crystal, symmetry, theory, result
C₂₂H₂₀Ag₂F₆N₄O₆S₂, #2, r²SCAN+rVV10 shifted to the HSE06 gap, principal refractive index at 589 nm (axis inclined 36° to c) 1.59; refractive index for 589 nm light polarised at an angle of 12° to the a-axis 1.74; principal refractive index at 589 nm (axis inclined 54° to c) 1.92
CaCrP₂O₇, #2, r²SCAN+U shifted to the HSE06 gap, principal refractive index at 589 nm (axis inclined 40° to c) 1.65; refractive index for 589 nm light polarised at an angle of 50° to the a-axis 1.67; index of refraction at 589 nm along a principal axis tilted 42° from b 1.68
RbZnMnCl₅, #15, r²SCAN+U+rVV10 shifted to the HSE06 gap, "refractive index for 589 nm light polarised at an angle of 5° to the a-axis 1.73; refractive index nb at 589 nm 1.74; n (λ = 589 nm, E nearly ⊥ ab) 1.76"
RhPCl₂, #156, r²SCAN+rVV10 shifted to the HSE06 gap, "RI at 589 nm (polarization ⊥ c) 2.87; n (E ∥ c, λ = 589 nm) 2.59"
K₃GaS₃, #14, r²SCAN+rVV10 shifted to the HSE06 gap, refractive index for 589 nm light polarised at an angle of 52° to the a-axis 1.97; refractive index nb at 589 nm 1.98; principal refractive index at 589 nm (axis inclined 14° to c) 2.01
Y₂NiGeO₆, #14, r²SCAN+U shifted to the HSE06 gap, "n (λ = 589 nm, E nearly ⊥ ab) 2.00; refractive index for 589 nm light polarised at an angle of 10° to the a-axis 2.03; index of refraction at 589 nm along a principal axis tilted 9° from b 2.03"
Tl2AgAl3F12, R-3m, r²SCAN shifted to the HSE06 gap, "RI at 589 nm (polarization ⊥ c) 1.58; n (E ∥ c, λ = 589 nm) 1.57"
C₁₀H₄Br₄N₂, #9, r²SCAN+rVV10 shifted to the HSE06 gap, refractive index for 589 nm light polarised at an angle of 15° to the a-axis 1.75; refractive index nb at 589 nm 2.00; principal refractive index at 589 nm (axis inclined 42° to c) 2.08